Calculated properties

1. Mn1 Na2 Ni1 O4 (No. 74): r2SCAN largest local moment 2.54 μB, μ_0M_s 0.15 T, energy of the lowest non-ferromagnetic order relative to the ferromagnetic state -54.3 meV per magnetic atom
2. Bi2 Cl1 Gd1 O4 (No. 123): r2SCAN largest local moment 6.89 μB, μ_0M_s 0.00 T, energy of the lowest non-ferromagnetic order relative to the ferromagnetic state -1 meV per magnetic atom